Computed values

NdIr2B2 [Fddd] was studied in r2SCAN, where its volume per atom equals 15 Å^3/atom.
Within r²SCAN+rVV10, Sc3AsTe [P21/m] is found to have a modulus of elasticity in shear of 43 GPa and a Young's modulus of 108 GPa.
Within r2SCAN, Lu2Cu2In [P4/mbm] is found to have a volume per atom of 20 Å^3/atom.
Within Meep, on r²SCAN, TiWN2 [P4/mmm] is found to have a wire-grid extinction ratio (ER) at λ = 365 nm of 11.1 dB and a wire-grid transmittance T at λ = 365 nm of 54 %.
Cs4Pt3Hg10 [I4/mmm] was studied in r2SCAN, where its volume per atom equals 34 Å^3/atom.
Hf3WN6 [Cmc21] was studied in an optimally tuned hybrid with spin-orbit coupling, where its calculated Eg equals 2.6 eV.
Mg2GaPN4 [Pmn21] was studied in r2SCAN, where its modulus of elasticity in shear equals 90 GPa and its Young's modulus equals 231 GPa.
Within AMSET without the carriers' screening of phonons (r²SCAN's bands fitted to HSE06's, with spin-orbit coupling), chalcopyrite MgSnAs2 [I-42d] is found to have a relative contribution of polar optical phonons to hole scattering in the pure crystal at 900 K of 87 %, a p-type power factor anisotropy at 900 K (AMSET, best-axis peak over worst-axis value at the same doping) of 1.0, a maximum p-type power factor along the best axis at 900 K from AMSET of 30.3 μW/(cm K²), a σ (p = 10¹⁹ cm⁻³, 900 K, AMSET) of 35 S/cm and a hole mobility at p = 10¹⁹ cm⁻³ and 900 K (AMSET) of 22 cm²/Vs.
a Hf3Nb2B6(131) slab [Cmmm] was studied in r2SCAN, where its surface energy σ equals 3.0 J m⁻².
When V2O4 (P21/c) is measured, the formation enthalpy is -342 kcal/mol (298 K). VO2 [C2] was studied in HSE06, where its enthalpy of formation equals -2.6 eV/atom.
The (110) surface of Mg3CdO4 [Pmn21] was studied in r²SCAN+rVV10, where its surface energy σ equals 1.5 J m⁻².
When Mo (bcc, Im-3m) is measured, the mean surface energy is 2.2 J/m². a Mo(321) slab was studied in r2SCAN, where its surface energy σ equals 3.2 J m⁻².
Within r2SCAN, Th2N2Te [I4/mmm] is found to have a degree of cancellation of the positive thermal expansivity contribution by negative-γ phonon modes at T = 300 K (r2SCAN meta-GGA) of 0.00 % and a mean linear thermal expansion coefficient at 300 K within the full quasi-harmonic approximation (r2SCAN) of 10.6 10⁻⁶/K.
YCuIn2 [I4/mmm] was studied in PBEsol, where its volume per atom equals 21 Å^3/atom.
Within r2SCAN, the (110) surface of chalcopyrite CdSiAs2 [I-42d] is found to have a surface energy σ of 0.6 J m⁻².
Na3CdIn [P21/m] was studied in r2SCAN, where its net magnetic moment μ equals 0.0 Bohr magnetons per atom.
ZnCrO4 [Cmcm] was studied in r2SCAN, where its clamped-ion permittivity ε∞ computed with the r2SCAN functional equals 4.42.
BaCu2Ge [Pmmn] was studied in r2SCAN, where its crystallographic density Dx equals 6.42 g/cm³, its energy relative to the most stable decomposition products equals 60 meV/atom, its E_coh equals 3.73 eV/atom and its DOS at EF equals 0.25 per eV per atom.
CaLaCrTiO6 [Cm] was studied in r2SCAN, where its lowest Γ-point optical vibrational wavenumber equals 84 cm⁻¹.
Within r2SCAN, GaAlN2 [P3m1] is found to have a λ (r2SCAN, 0.1 holes/atom) of 0.23, a logarithmic average phonon frequency ω_log at 0.1 holes per atom in r2SCAN of 35.4 meV, a superconducting Tc from an anisotropic r2SCAN calculation at a hole concentration of 0.1 per atom of 0.0 K and a superconducting critical temperature Tc at a hole concentration of 0.1 per atom in r2SCAN of 0.0 K.
a La3IrSn(102) slab [Pnma] was studied in r2SCAN (remark: perhaps lowered by a distortion), where its surface energy σ equals 0.8 J m⁻².
Within HSE06, Ba2La2O5 [Pnma] is found to have a calculated smallest direct band-gap energy Eg,dir of 3.94 eV, a bandgap calculated with spin–orbit coupling (SOC) of 3.82 eV, a crystallographic density Dx of 5.64 g/cm³ and an energy relative to the most stable decomposition products of 56 meV/atom.
CaTa2Al4 [I4/mmm] was studied in r2SCAN, where its volume per atom equals 19 Å^3/atom.
a ThFe2Ge2(001) slab [I4/mmm] was studied in r2SCAN, where its work function φ equals 2.8 eV.
Y3InN [Pm-3m] was studied in r2SCAN, where its bulk modulus B equals 92 GPa.
In3GaN4 [Cm] was studied in r²SCAN, harmonic, where its highest lattice vibrational frequency from the r2SCAN meta-GGA equals 647 cm⁻¹, its lowest wavenumber of the cell-doubling phonons calculated with r2SCAN (negative if imaginary) equals 66 cm⁻¹, its r2SCAN first phonon gap ω_top/ω_bottom (no gap = 1) equals 1.63, its one-dimensional root-mean-square displacement of indium at 0 K from r2SCAN equals 0.034 Å, its In phonon band center from r2SCAN equals 163 cm⁻¹ and its mean force constant of In (r2SCAN) equals 252 N/m.
a BaCd2P2(10-12) slab [P-3m1] was studied in r2SCAN, where its surface energy σ equals 0.6 J m⁻².
Within r²SCAN+rVV10, a MgHg4Te5(11-23) slab [R3m] is found to have a surface energy σ of 0.3 J m⁻².
Within r²SCAN+rVV10, Mg2GaSbN4 [Pmn21] is found to have a crystallographic density Dx of 4.82 g/cm³, an energy relative to the most stable decomposition products of 22 meV/atom and an E_coh of 4.19 eV/atom.
Within r²SCAN+U, Mn(IO3)2 [P21] is found to have a bulk modulus B of 31 GPa.
Within r2SCAN, V2C [P-3m1] is found to have a r2SCAN electron-phonon resistivity at 300 K in the lowest-resistivity direction of 21.37 micro-ohm cm.
a Ba2CrNbO6(11-20) slab [P63/mmc] was studied in r²SCAN+U (remark: may be polar), where its surface energy σ equals 2.1 J m⁻².